Crystal & Space group & System & Functional & Result \\
\hline
Sc$_3$Ru$_3$BP$_2$ & No. 189 & copper substitutional on ruthenium, dopant: Cu, 16.7% & HSE06 & density of states within about 0.4 eV of the Fermi energy 0.213 states/eV per atom \\
Pd$_3$Pt$_2$NiGe$_3$ & No. 6 & - & optB88-vdW & density of states within about 0.4 eV of the Fermi energy 0.272 states/eV per atom \\
CoPtPdCu & No. 99 & gallium substitutional on copper, 1 of 8 replaced & r2SCAN & density of states within about 0.4 eV of the Fermi energy 0.667 states/eV per atom; spin polarisation near the Fermi level -52.80 %; total spin magnetic moment of the cell 20.61 μ_B; largest on-site spin moment 2.224 μ_B \\
Mg$_3$Ag$_2$Ga$_9$ & No. 12 & - & HSE06 & density of states within about 0.4 eV of the Fermi energy 0.246 states/eV per atom \\